compound & space group & theory & result \\
\hline
CdCo$_2$Ge$_2$ & C2/m & r2SCAN meta-GGA & lattice constant a 7.417 Å; lattice parameter b 4.286 Å; c-axis length 4.663 Å; crystallographic density D$_x$ 8.412 g/cm³; average nearest-neighbor distance ⟨d$_{NN}$⟩ 2.367 Å; mean separation ⟨d⟩ between cadmium and its 6 closest neighbors 2.583 Å \\
YGe & P2$_1$/m & AM05 & mean atomic volume 22.1 Å3/atom \\